compound  symmetry  case  theory  remark  result
Hf3TiP4  P3m1  -  PET-OMAD-S (machine-learned potential)  -  volume 16.9 Å³/atom
NbCr6Mo  P4/mmm, tetragonal  -  vdW-DF3-opt1  -  density of states within about 0.2 eV of the Fermi level 0.564 states/eV per atom
La12NiAuIn4  P-62m, hexagonal  -  PBEsol  without LO-TO splitting  highest zone-center phonon 151 cm-1
hexagonal La2O2S  P-3m1  -  LDA  -  calculated band gap 2.83 eV
NbPt  Pnma  on the lattice of NbCo  PBEsol  -  elastic Debye temperature 379.2 K
Sc5GaN6  C2/m  +3% biaxial strain in the (001) plane  r2SCAN  -  calculated smallest direct gap 1.669 eV
Nb2CrMn  Fm-3m, cubic  -  r2SCAN+SOC  -  density of states within about 0.2 eV of the Fermi level 0.826 states/eV per atom
C8H26Al2N4  P-1, triclinic  (001) in-plane biaxial strain of +2%  r2SCAN+D3(BJ)-ATM  -  hole mass (harmonic mean over directions) 3.236 m_e; energy relative to the unstrained cell 0.352 meV/atom; mean in-plane stress, positive in tension 0.326 GPa